MoZnO2Br4 (C2, No. 5)
functional: r2SCAN+D4
minimum VB1–VB2 splitting over states near the VBM: 0.01 eV
effective hole mass mh* along the direction of smallest mass: 1.56 m0
hole effective mass in the heaviest direction: 3.04 m0
energy separation between the highest and second-highest valence bands at the VBM k-point: 0.04 eV
avg. intralayer hole eff. mass: 1.57 m0

FeCoLa2O6 (C2/m, No. 12)
functional: r2SCAN+U
minimum VB1–VB2 splitting over states near the VBM: 0.00 eV
effective hole mass mh* along the direction of smallest mass: 0.64 m0
hole effective mass in the heaviest direction: 4.56 m0
energy separation between the highest and second-highest valence bands at the VBM k-point: 0.10 eV

Hg2AsBr (Pmma)
functional: r2SCAN+D4
minimum VB1–VB2 splitting over states near the VBM: 0.00 eV
effective hole mass mh* along the direction of smallest mass: 0.17 m0
hole effective mass in the heaviest direction: 12.67 m0
energy separation between the highest and second-highest valence bands at the VBM k-point: 0.03 eV
average effective mass of the heavier carrier: 0.46 m0

AgH2F3 (Immm)
functional: r2SCAN+D4
minimum VB1–VB2 splitting over states near the VBM: 0.49 eV
effective hole mass mh* along the direction of smallest mass: 0.91 m0
energy separation between the highest and second-highest valence bands at the VBM k-point: 0.80 eV
avg. intralayer hole eff. mass: 1.57 m0

TiHfSe2S4 (Pm, No. 6)
functional: r2SCAN+D4
minimum VB1–VB2 splitting over states near the VBM: 0.43 eV
effective hole mass mh* along the direction of smallest mass: 0.48 m0
energy separation between the highest and second-highest valence bands at the VBM k-point: 0.43 eV
average in-plane me*: 0.18 m0

CrMnNaBr6 (P312, No. 149)
functional: r2SCAN+U+rVV10
minimum VB1–VB2 splitting over states near the VBM: 0.01 eV
effective hole mass mh* along the direction of smallest mass: 1.13 m0
hole effective mass in the heaviest direction: 10.95 m0
energy separation between the highest and second-highest valence bands at the VBM k-point: 0.32 eV

Ga3Cu2Se4Br3 (Pm, No. 6)
functional: r2SCAN+D4
minimum VB1–VB2 splitting over states near the VBM: 0.25 eV
effective hole mass mh* along the direction of smallest mass: 0.30 m0
energy separation between the highest and second-highest valence bands at the VBM k-point: 0.32 eV
hole mass anisotropy ratio m*_max/m*_min in the layer plane: 5.8
smallest effective mass of holes parallel to the layers: 0.30 m0

grumiplucite (HgBi2S4) (C2/m, No. 12)
functional: r2SCAN+D4
minimum VB1–VB2 splitting over states near the VBM: 0.02 eV
effective hole mass mh* along the direction of smallest mass: 0.43 m0
hole effective mass in the heaviest direction: 3.78 m0
energy separation between the highest and second-highest valence bands at the VBM k-point: 0.11 eV
heaviest directional mass among electrons and holes: 3.78 m0

2H-WTe2 (P63/mmc)
functional: r2SCAN+D4
minimum VB1–VB2 splitting over states near the VBM: 0.06 eV
effective hole mass mh* along the direction of smallest mass: 0.53 m0
hole effective mass in the heaviest direction: 1.26 m0
energy separation between the highest and second-highest valence bands at the VBM k-point: 0.22 eV
average in-plane me*: 0.44 m0

Sb4Br3 (P-3)
functional: r2SCAN+D4
minimum VB1–VB2 splitting over states near the VBM: 0.00 eV
effective hole mass mh* along the direction of smallest mass: 0.37 m0
hole effective mass in the heaviest direction: 10.36 m0
energy separation between the highest and second-highest valence bands at the VBM k-point: 0.00 eV
avg. intralayer hole eff. mass: 0.37 m0

Hf2Se3S3 (Pm, No. 6)
functional: r2SCAN+D4
minimum VB1–VB2 splitting over states near the VBM: 0.23 eV
effective hole mass mh* along the direction of smallest mass: 0.58 m0
hole effective mass in the heaviest direction: 28.93 m0
energy separation between the highest and second-highest valence bands at the VBM k-point: 0.33 eV
average in-plane me*: 0.19 m0

Zn2P2S6 (zinc phosphorus trisulfide) (C2/m, No. 12)
functional: r2SCAN+D4
minimum VB1–VB2 splitting over states near the VBM: 0.41 eV
effective hole mass mh* along the direction of smallest mass: 0.53 m0
hole effective mass in the heaviest direction: 6.24 m0
energy separation between the highest and second-highest valence bands at the VBM k-point: 0.75 eV
avg. intralayer hole eff. mass: 0.53 m0
abs(Ec↑ − Ec↓): 0.00 eV

FeLaO4 (I41/amd, No. 141)
functional: r2SCAN+U
minimum VB1–VB2 splitting over states near the VBM: 0.59 eV
effective hole mass mh* along the direction of smallest mass: 0.63 m0
hole effective mass in the heaviest direction: 2.94 m0
energy separation between the highest and second-highest valence bands at the VBM k-point: 0.69 eV

GaTeI (P-3m1, No. 164)
functional: r2SCAN+D4
minimum VB1–VB2 splitting over states near the VBM: 0.00 eV
effective hole mass mh* along the direction of smallest mass: 1.56 m0
hole effective mass in the heaviest direction: 22.71 m0
energy separation between the highest and second-highest valence bands at the VBM k-point: 0.00 eV
average in-plane me*: 0.23 m0

RhI2Br (C2/m, No. 12)
functional: r2SCAN+D4
minimum VB1–VB2 splitting over states near the VBM: 0.12 eV
effective hole mass mh* along the direction of smallest mass: 2.37 m0
hole effective mass in the heaviest direction: 3.88 m0
energy separation between the highest and second-highest valence bands at the VBM k-point: 0.38 eV
avg. intralayer hole eff. mass: 2.76 m0
abs(Ec↑ − Ec↓): 0.00 eV

1T-germanium disulfide
functional: r2SCAN+D4
minimum VB1–VB2 splitting over states near the VBM: 0.16 eV
effective hole mass mh* along the direction of smallest mass: 0.39 m0
hole effective mass in the heaviest direction: 4.67 m0
energy separation between the highest and second-highest valence bands at the VBM k-point: 0.35 eV
average in-plane me*: 0.30 m0

RhTe6I3 (R-3c, No. 167)
functional: r2SCAN+D4
minimum VB1–VB2 splitting over states near the VBM: 0.00 eV
effective hole mass mh* along the direction of smallest mass: 0.30 m0
hole effective mass in the heaviest direction: 1.03 m0
energy separation between the highest and second-highest valence bands at the VBM k-point: 0.35 eV
abs(Ec↑ − Ec↓): 0.00 eV
average effective mass of the heavier carrier: 0.57 m0

PtI2 (platinum(II) iodide) (Pnnm, No. 58)
functional: r2SCAN+D4
minimum VB1–VB2 splitting over states near the VBM: 0.00 eV
effective hole mass mh* along the direction of smallest mass: 0.85 m0
hole effective mass in the heaviest direction: 2.52 m0
energy separation between the highest and second-highest valence bands at the VBM k-point: 0.00 eV
limited electron density-of-states effective mass: 4.15 m0

MnLi3Br5 (P1, No. 1)
functional: r2SCAN+U
minimum VB1–VB2 splitting over states near the VBM: 0.00 eV
effective hole mass mh* along the direction of smallest mass: 1.45 m0
hole effective mass in the heaviest direction: 6.79 m0
energy separation between the highest and second-highest valence bands at the VBM k-point: 0.03 eV

Mo2WSe6 (P3m1, No. 156)
functional: r2SCAN+D4
minimum VB1–VB2 splitting over states near the VBM: 0.09 eV
effective hole mass mh* along the direction of smallest mass: 0.87 m0
hole effective mass in the heaviest direction: 2.01 m0
energy separation between the highest and second-highest valence bands at the VBM k-point: 0.39 eV
average in-plane me*: 0.68 m0

Ge2Te3Br4 (P-3m1)
functional: r2SCAN+D4
minimum VB1–VB2 splitting over states near the VBM: 0.37 eV
effective hole mass mh* along the direction of smallest mass: 0.44 m0
energy separation between the highest and second-highest valence bands at the VBM k-point: 0.74 eV
average in-plane me*: 0.27 m0

Cu2Lu2Se3S (P21/m, No. 11)
functional: r2SCAN+D4
minimum VB1–VB2 splitting over states near the VBM: 0.03 eV
effective hole mass mh* along the direction of smallest mass: 0.39 m0
hole effective mass in the heaviest direction: 1.23 m0
energy separation between the highest and second-highest valence bands at the VBM k-point: 0.09 eV
limited electron density-of-states effective mass: 1.25 m0